DFT results

* CoSi2 (cobalt silicide) [Fm-3m, #225], hydrogen trapped by the silicon vacancy, H with 1 Si and 2 Co neighbors: r2SCAN+rVV10 on rescaled r2SCAN geometries (remark: not checked against measurements) interstitial H–vacancy binding energy without zero-point correction (positive = attractive) 0.93 eV, trapping energy of interstitial hydrogen at the vacancy (positive if trapping is favourable, including r2SCAN zero-point energy) 0.97 eV